Simulation summary

Sr3InRhO6 (#167) by r²SCAN -> εs 13
CsCrV2O7 (#13) by r2SCAN+U and HSE06 -> εs 13
CdC2O2N2H6I2 (#2) by r2SCAN and r2SCAN+rVV10 -> εs 6
Zr2N2Se (#194) by r²SCAN -> εs 23
Li3B7O12 (#2) by r²SCAN -> εs 6
Tl2MnSnTe4 (#121) by r2SCAN+rVV10 and PBEsol+U -> εs 31
quadruple perovskite DyCu3Fe4O12 by r2SCAN+U and PBEsol+U -> εs 39
Ca2MgTeO6 (#14) by r²SCAN -> εs 13
lithium metaplumbate (Li2PbO3) (#15) by r²SCAN -> εs 28
double perovskite Sr2DyRuO6 by r2SCAN and HSE06 -> εs 22
Ti3GeO8 (#21) by r²SCAN -> εs 28
SrCuScTeSe2 (#63) by r2SCAN and r2SCAN+rVV10 -> εs 19
Cs2TeOF4 (#63) by r²SCAN -> εs 8
Sr3CaO4 (#221) by r²SCAN -> εs 39
neodymium aluminate (NdAlO3) (#167) by r²SCAN -> εs 23; vs observed: static permittivity = 22.5 (rhombohedral, microwave frequencies)
K6InTe4Cl (P63mc) by r2SCAN and r2SCAN+rVV10 -> εs 8
La3NS3 (#62) by r²SCAN -> εs 20
SrCa5S6 (#12) by r²SCAN -> εs 11
SrIn2Se2S2 (#66) by r2SCAN and r2SCAN+rVV10 -> εs 10
lacroixite (NaAl(PO4)F) by r²SCAN -> εs 7
CsSmCdSe3 (#63) by r2SCAN and r2SCAN+rVV10 -> εs 12
SrCaNiF6 (P-31c) by r2SCAN+U and HSE06 -> εs 8
europium perchlorate (Eu(ClO4)3) (#176) by PBEsol+U -> εs 8
Cu2MoO4 (#227) by r²SCAN -> εs 15